Computed values

Q: What does PET-OMat-S (machine-learned potential) give for Cd3Mg3Se8Zn2 (Pm)?
A: The bulk elastic modulus is 47 GPa.

Task: estimate the rev-vdW-DF2 result for MoTe4V (P-6m2).
Answer: V/N 25.2 Å³ per atom

Q: What does PBE+D3(BJ) give for ordered W0.75Mo0.25S2 (P-6m2) (under biaxial strain of +4.5% in the (0001) plane)?
A: The lattice constant a is 3.293 Å, the c is 23.89 Å, the calculated density is 6.690 g/cc, the average nearest-neighbor distance ⟨d_NN⟩ is 2.438 Å, the d_min(Mo–first shell) is 2.435 Å and the distance from Mo to its farthest first-shell neighbor is 2.435 Å.

Task: estimate the PET-OMAD-S (machine-learned potential) result for Nb3NiZn (I4mm).
Answer: V/N 15.4 Å³ per atom